Simulation summary

dissociation of Si3H8* into SiH3SiHSiH3* and H* on the Si-terminated Mo3Si(110) surface precovered with 8.9 Si atoms/nm², periodic surface cell of 1.35 square nanometres | rev-vdW-DF2 (remark: the barrier may be too low, as DFT didn't follow the whole path) | d(Si–H) at the transition state for the bond being cleaved: 2.09 angstrom | magnitude of the TS imaginary frequency with the slab atoms held fixed: 500 cm^-1 | net Bader charge of the adsorbate at the transition state: -0.36 e | zero-point energy correction to the forward activation energy: -0.09 eV
H atom transfer from adsorbed SiHF2 to the Si-terminated Mo5Si3(110) surface, leaving SiF2* | rev-vdW-DF2 | d(Si–H) at the transition state for the bond being cleaved: 2.82 angstrom | magnitude of the TS imaginary frequency with the slab atoms held fixed: 626 cm^-1 | net Bader charge of the adsorbate at the transition state: -0.73 e | zero-point energy correction to the forward activation energy: -0.07 eV
elementary step SiH3CH3* → SiH2CH3* + H* on NiSi(111) (Ni/Si termination, PF3 precoverage 2.6 nm⁻²), periodic surface cell of 1.16 square nanometres | rev-vdW-DF2 | d(Si–H) at the transition state for the bond being cleaved: 1.98 angstrom | magnitude of the TS imaginary frequency with the slab atoms held fixed: 454 cm^-1 | net Bader charge of the adsorbate at the transition state: -0.15 e | zero-point energy correction to the forward activation energy: -0.07 eV
surface step Si2H6* + I* → SiH3SiH2* + HI* on Si-terminated tetragonal MoSi2(112) with 5.6 I per nm² already adsorbed, periodic surface cell of 1.24 square nanometres | rev-vdW-DF2 (remark: the surface itself rearranges; the layer rearranges into a higher form than its reference, and a lower one may exist; the search may have missed a lower arrangement of the layer) | d(Si–H) at the transition state for the bond being cleaved: 1.98 angstrom | transition-state H–I distance for the bond being formed: 1.89 angstrom | magnitude of the TS imaginary frequency with the slab atoms held fixed: 441 cm^-1 | net Bader charge of the adsorbate at the transition state: -0.09 e | zero-point energy correction to the forward activation energy: -0.12 eV